Simulation summary

r²SCAN run on Li2CoGeO4 (Pmn2_1) finished: maximum local magnetic moment = 2.44 μ_B, spontaneous magnetization = 0.00 T, E(lowest non-FM order) − E(FM) = -6.4 meV per magnetic atom
r²SCAN run on GdIr4B (P6/mmm) finished: maximum local magnetic moment = 7.05 μ_B, spontaneous magnetization = 0.87 T, absolute spin polarisation at the Fermi level = 5 %, E(lowest non-FM order) − E(FM) = 5 meV per magnetic atom
r2SCAN+U run on Cs3K2V3F11 (C2/m) finished: maximum local magnetic moment = 2.20 μ_B, spontaneous magnetization = 0.00 T, E(lowest non-FM order) − E(FM) = -82.3 meV per magnetic atom
r²SCAN run on CrS (R3m) finished: maximum local magnetic moment = 3.12 μ_B, spontaneous magnetization = 0.00 T, absolute spin polarisation at the Fermi level = 0.0 %, E(lowest non-FM order) − E(FM) = -171 meV per magnetic atom; vs observed: CrS (monoclinic, C2/c): ordered moment 3.4 μB (for Cr, neutron diffraction)
r²SCAN run on Rb2CrAgH6 (P-3m1) finished: maximum local magnetic moment = 2.13 μ_B, spontaneous magnetization = 0.00 T, E(lowest non-FM order) − E(FM) = -1 meV per magnetic atom
r2SCAN+rVV10 run on Na2RuIrO6 (P-1) finished: maximum local magnetic moment = 1.34 μ_B, spontaneous magnetization = 0.00 T
r²SCAN run on MnFePd2 (I4/mmm) finished: maximum local magnetic moment = 4.09 μ_B, spontaneous magnetization = 0.00 T, absolute spin polarisation at the Fermi level = 0.0 %, E(lowest non-FM order) − E(FM) = -72.5 meV per magnetic atom
r2SCAN+U run on CrGeO3(OH) (Pm) finished: maximum local magnetic moment = 2.39 μ_B, spontaneous magnetization = 0.00 T, E(lowest non-FM order) − E(FM) = -38 meV per magnetic atom